Computed values

SevenNet-l3i5 (machine-learned potential) gives BaPbTi2O6 (No. 44) (remark: doubtful: the cell and its end members may not have kept one structure) a mixing energy relative to BaTiO3 and PbTiO3 in the Amm2 structure of 1.577 meV atom⁻¹.